Computed values

1. SnSSe over HfSe2 (Se, Sn and S planes from the bottom up) under AbC AbC-to-AbC BcA sliding, bottom-up stacking notation, uppercase anions, strained into a commensurate 1×1 cell: r2SCAN+rVV10 (remark: not checked against measurements) lattice constant 3.742 Å, biaxial strain of the HfSe2 layer -0.16 %, biaxial strain of the SnSSe (Se-Sn-S from the bottom) layer 0.16 %, magnitude of the electrostatic potential step across a lone SnSSe layer on this lattice 0.302 V, change in the electrostatic potential step (vacuum above minus below) -59.7 mV, switchable 2D polarization (half the magnitude of the change in the vertical dipole per area) 0.264 pC/m
2. 6L WS2 stack with AbA BcB CaC BcB CaC AbA stacking, stacking listed bottom to top, anions in uppercase: DFT-LDA (remark: not checked against measurements) lattice constant (fixed at the lone layer's) 3.131 Å, electrostatic potential step (vacuum above minus below) -239.3 mV, out-of-plane 2D polarization (positive upward) -2.119 pC/m
3. a bilayer of H-MoSeTe (Se-Mo-Te from the bottom) on H-MoSeTe (Te-Mo-Se from the bottom) sliding from AbA BaB to AbA CbC stacking, sites lettered from the bottom, anions in capitals: optB86b-vdW (remark: not checked against measurements) lattice constant (fixed at the lone layer's) 3.405 Å
4. a bilayer of GaSe-type Ga2SSe (Se-Ga-Ga-S from the bottom) on GaS sliding from AbbA BccB to AbbA CaaC stacking, sites lettered from the bottom, anions in capitals, strained to a common lattice: optB86b-vdW (remark: not checked against measurements) lattice constant 3.636 Å, change in the electrostatic potential step (vacuum above minus below) 37.3 mV, switchable 2D polarization (half the magnitude of the change in the vertical dipole per area) 0.165 pC/m
5. two WSSe layers sliding from AbA BcB to AbA CaC stacking, the top one Se-W-S and the bottom one S-W-Se from below, 4 GPa out-of-plane compression, bottom-to-top site notation, anions capitalized: optB86b-vdW (remark: not checked against measurements) lattice constant (fixed at the lone layer's) 3.232 Å, change in the electrostatic potential step (vacuum above minus below) 156.1 mV, switchable 2D polarization (half the magnitude of the change in the vertical dipole per area) 0.691 pC/m, 2D elastic constant C11 of one layer 138.3 N/m, 2D elastic constant C12 of one layer 26.7 N/m
6. AgSbP2S6 monolayer, CuInP2S6 structure type, structural relaxation initialized in a polar state: GGA-PBEsol (remark: not checked against measurements; another form is lower than the polar one) lattice constant 6.265 Å, thickness between its outer atomic planes 3.38 Å, out-of-plane 2D polarization (positive upward) 0.870 pC/m, electrostatic potential step (vacuum above minus below) 0.098 V
7. a parallel bilayer of CdI2-type CaBr2 sliding from AbC AbC to AbC BcA stacking, sites lettered from the bottom, anions in capitals: DFT-LDA (remark: not checked against measurements) lattice constant (fixed at the lone layer's) 4.115 Å, sliding barrier (out of AbC BcA stacking) 15.15 meV per unit cell, sliding barrier per area (out of AbC BcA stacking) 1.033 meV/Å², sliding barrier (out of AbC AbC stacking) 13.90 meV per unit cell, peak interlayer shear stress (out of AbC BcA stacking) 222 MPa
8. bilayer of HfSSe (S-Hf-Se from the bottom) on GaSe sliding from AbbA BaC to AbbA CbA stacking, bottom-up stacking notation, uppercase anions, strained into a commensurate 1×1 cell: rev-vdW-DF2 (remark: not checked against measurements) lattice constant 3.728 Å, change in the electrostatic potential step (vacuum above minus below) 26.0 mV, switchable 2D polarization (half the magnitude of the change in the vertical dipole per area) 0.115 pC/m
9. AbbA BccB AbbA BaaB-stacked 4-layer GaSe, stacking listed bottom to top, anions in uppercase: optB86b-vdW (remark: not checked against measurements) lattice constant (fixed at the lone layer's) 3.773 Å, electrostatic potential step (vacuum above minus below) -0.4 mV, out-of-plane 2D polarization (positive upward) -0.004 pC/m
10. bilayer of GaSe-type GaInS2 (S-Ga-In-S from the bottom) sliding from AbbA BaaB to AbbA CbbC stacking, stacking listed bottom to top, anions in uppercase: rev-vdW-DF2 (remark: not checked against measurements) lattice constant (fixed at the lone layer's) 3.734 Å, change in the electrostatic potential step (vacuum above minus below) -2.3 mV, switchable 2D polarization (half the magnitude of the change in the vertical dipole per area) 0.010 pC/m, peak interlayer shear stress (out of AbbA CbbC stacking) 320 MPa
11. antiparallel bilayer of H-WTe2 on HfS2 sliding from AbC AcA to AbC BaB stacking, bottom-up stacking notation, uppercase anions, strained into a commensurate 1×1 cell: optB86b-vdW (remark: not checked against measurements) lattice constant 3.567 Å
12. antiparallel BL CaI2 in the AbC AcB → AbC BaC sliding transition, stacking listed bottom to top, anions in uppercase: optB86b-vdW (remark: not checked against measurements) lattice constant (fixed at the lone layer's) 4.447 Å, change in the electrostatic potential step (vacuum above minus below) 11.5 mV, switchable 2D polarization (half the magnitude of the change in the vertical dipole per area) 0.051 pC/m, 2D elastic constant C11 of one layer 20.1 N/m, 2D elastic constant C12 of one layer 4.1 N/m
13. monolayer α-In2Se3-type GaInS3 whose planes run S, Ga, S, In, S from the bottom, geometry optimized from a polar guess, CN 4 metal at the bottom and CN 6 metal at the top: r²SCAN (remark: not checked against measurements) lattice constant 3.764 Å, thickness between its outer atomic planes 6.08 Å, height of the middle anion above the metals' mean 0.263 Å, out-of-plane 2D polarization (positive upward) -15.14 pC/m, electrostatic potential step (vacuum above minus below) -1.710 V
14. ZrSSe (S-Zr-Se from the bottom) on ZrSe2 bilayer sliding from AbC AcB to AbC BaC stacking, bottom-up stacking notation, uppercase anions, strained into a commensurate 1×1 cell: DFT-LDA (remark: not checked against measurements) lattice constant 3.682 Å